Calculated properties

With RPBE, we obtain for AgGaSSe [P3m1, no. 156] an electronic density of states near the Fermi level (within about 0.2 eV) of 0.408 states/eV per atom. With r²SCAN+rVV10, we obtain for TaNbO2S2 [Cm, no. 8] an electronic density of states near the Fermi level (within about 0.2 eV) of 0.386 states/eV per atom. With r²SCAN, we obtain for Ru3NiCuAl3 [Amm2, no. 38] (+1% (001) biaxial strain) an electronic density of states near the Fermi level (within about 0.2 eV) of 0.897 states/eV per atom. With AM05, we obtain for Nb3W3C4 [P4mm] (at 2.5 GPa) an electronic density of states near the Fermi level (within about 0.2 eV) of 0.380 states/eV per atom. With LDA, we obtain for cubic LaH2 an electronic density of states near the Fermi level (within about 0.2 eV) of 0.314 states/eV per atom, a mean magnitude of the group velocity on the Fermi surface of 5.121 10⁵ m/s, a Hill-averaged shear modulus GH of 32.17 GPa, a Young's modulus (Voigt–Reuss–Hill average) of 83.67 GPa, a C11 of 93.87 GPa and a C12 of 57.93 GPa. Calculations on Mo3CrN4 [P2/m, no. 10] (+3% (001) biaxial strain) with LAK (remark: doubtful) yield an electronic density of states near the Fermi level (within about 0.2 eV) of 0.520 states/eV per atom. Calculations on InGaP2 [R-3m, no. 166] with r²SCAN yield an electronic density of states near the Fermi level (within about 0.2 eV) of 0.502 states/eV per atom and a mean magnitude of the group velocity on the Fermi surface of 6.941 10⁵ m/s. With LDA, we obtain for TaNbS5 [I4mm, no. 107] an electronic density of states near the Fermi level (within about 0.2 eV) of 0.442 states/eV per atom. Calculations on Hf2NbVN4 [C2/m, no. 12] with PBEsol yield an electronic density of states near the Fermi level (within about 0.2 eV) of 0.398 states/eV per atom, a DOS spin polarization near EF of -3.19 % and a maximum spin magnetic moment on a single atom of 0.428 μB. Calculations on TaMoSe4 [P-6m2, no. 187] with optB88-vdW yield an electronic density of states near the Fermi level (within about 0.2 eV) of 0.439 states/eV per atom. Calculations on CrFeAs2 [P-3m1, no. 164] with PBEsol yield an electronic density of states near the Fermi level (within about 0.2 eV) of 0.613 states/eV per atom, a mean magnitude of the group velocity on the Fermi surface of 3.520 10⁵ m/s, a DOS spin polarization near EF of 37.52 % and a maximum spin magnetic moment on a single atom of 2.217 μB. With PBEsol, we obtain for MnFePd3Ni3 [Pmmm, no. 47] (+2.4% [010] uniaxial strain, lateral dimensions fixed) an electronic density of states near the Fermi level (within about 0.2 eV) of 0.689 states/eV per atom, a DOS spin polarization near EF of -41.36 %, a maximum spin magnetic moment on a single atom of 3.698 μB, a strain-induced change in total energy of 5.983 meV atom⁻¹ and a uniaxial stress σ (positive in tension) of 6.281 GPa.